DFT results

crystal, system, theory, remark, distance from P to Si (the 4th nearest Si) [Å], stretching force constant between P and Si (the 4th nearest Si) [eV/Å²]
3C-SiC, "phosphorus at an interstitial site (P_i), net charge +1 e", GGA-PBEsol, "from a small supercell, whose images affect the defect strongly", 2.30, 6.3